DFT results

B3PW91 predicts that ordered HgSe₀.₅Te₀.₅ [#156] has a calculated bandgap of 0.00 eV.

PBEsol gives In2PAs [P3m1] (-1% uniaxial strain along [0001]) (remark: doubtful: the gap is so narrow that the bands may be crossed or inverted) a calculated bandgap of 0.12 eV.